Calculated properties

formula	space group	case	method	remark	result
zirconium disilicide	Cmcm	W in solid solution, rich limits set by the pure elements or spontaneous vacancies, ignoring other compounds	PBEsol on r²SCAN geometries	not checked against measurements	equilibrium activation energy of diffusion as an interstitial, from its most stable site (Zr-rich) 3.82 eV; equilibrium activation energy of diffusion as an interstitial, from its most stable site (Si-rich) 4.79 eV
rhodium monosilicide	Pnma	Zn in solid solution, rich limits set by the pure elements or spontaneous vacancies, ignoring other compounds	PBEsol on r²SCAN geometries	not checked against measurements	equilibrium activation energy of diffusion as an interstitial, from its most stable site (Rh-rich) 3.16 eV; equilibrium activation energy of diffusion as an interstitial, from its most stable site (Si-rich) 2.61 eV
ruthenium monosilicide	Pm$\bar{3}$m	Be in solid solution, rich limits set by the pure elements or spontaneous vacancies, ignoring other compounds	r2SCAN meta-GGA	not checked against measurements	equilibrium activation energy of diffusion as an interstitial, from its most stable site (Ru-rich) 5.69 eV; equilibrium activation energy of diffusion as an interstitial, from its most stable site (Si-rich) 5.42 eV
Nb$_4$N$_3$	I4/mmm	Sn in solid solution, rich limits set by the pure elements or spontaneous vacancies, ignoring other compounds	PBEsol on r²SCAN geometries	not checked against measurements	equilibrium activation energy of diffusion as an interstitial, from its most stable site (Nb-rich) 5.97 eV; equilibrium activation energy of diffusion as an interstitial, from its most stable site (N-rich) 8.01 eV
IrO2	P42/mnm	dissolved Au, rich limits set by the pure elements or spontaneous vacancies, ignoring other compounds	PBEsol on r²SCAN geometries	not checked against measurements; this route is in doubt	equilibrium activation energy of diffusion as an interstitial, from its most stable site (Ir-rich) 3.87 eV; equilibrium activation energy of diffusion as an interstitial, from its most stable site (O-rich) 6.53 eV
titanium disilicide	Cmcm	Au in solid solution, rich limits set by the pure elements or spontaneous vacancies, ignoring other compounds	r2SCAN meta-GGA	not checked against measurements	equilibrium activation energy of diffusion as an interstitial, from its most stable site (Ti-rich) 5.93 eV; equilibrium activation energy of diffusion as an interstitial, from its most stable site (Si-rich) 5.22 eV
vanadium(III) nitride	P$\bar{6}$m2	Na in solid solution, rich limits set by the pure elements or spontaneous vacancies, ignoring other compounds	optB86b-vdW on r²SCAN geometries	not checked against measurements; a structure wasn't relaxed in its final electronic state; this route is in doubt	equilibrium activation energy of diffusion as an interstitial, from its most stable site (V-rich) 6.57 eV; equilibrium activation energy of diffusion as an interstitial, from its most stable site (N-rich) 9.30 eV
titanium monosilicide	Pnma	Rh in solid solution, rich limits set by the pure elements or spontaneous vacancies, ignoring other compounds	r2SCAN meta-GGA	not checked against measurements	equilibrium activation energy of diffusion as an interstitial, from its most stable site (Ti-rich) 4.73 eV; equilibrium activation energy of diffusion as an interstitial, from its most stable site (Si-rich) 4.26 eV